Computed values

NiPtGeSi(010) surface (Pmc2_1), 11.8 Å thick film / DFT-PBE (remark: doubtful: it includes the strain energy of another functional's geometry) / surface energy 1.61 J m⁻²
SnZnAs2(11-20) surface (P3m1), 6.3 Å thick film / PET-MAD-S 1.6 (machine-learned potential) / surface energy 0.61 J m⁻²
B2 ScRh (Pm-3m), (110) surface, 13.5 Å film / MACE-MPA-0 (machine-learned potential) / surface energy 1.51 J m⁻²
AlPO4 (P21), (001) surface, 9.0 Å film / PBE+D3(BJ) / surface energy 1.08 J m⁻²
Al6Ni(11-20) surface (R-3m), 7.0 Å thick film / DFT-PBEsol / surface energy 1.28 J m⁻²
fcc Ni(001) surface, 3.5 Å thick film / DFT-PBEsol (remark: doubtful: it includes the strain energy of another functional's geometry) / surface energy 2.59 J m⁻² [experiment: Ni (Fm-3m): mean surface energy 2.28 J/m²]
ordered Mg0.5Zn0.5O(11-20) surface (P3m1), 8.2 Å thick film / DFT-PBE / surface energy 1.10 J m⁻²
LiAg2Cl2Br(11-20) surface (P3m1), 3.8 Å thick film / DFT-PBEsol / surface energy 0.12 J m⁻²